- CoMo3 (space group Immm), +1% uniaxial strain along [001]: DFT (PBEsol) lowest optical phonon frequency at Γ (imaginary shown as negative) 125.1 cm^-1
- NS (space group P2_1/c), under 6 GPa: r2SCAN+D3(BJ) (remark: doubtful: a label or description may not fit the structure that was computed) lowest optical phonon frequency at Γ (imaginary shown as negative) 129.8 cm^-1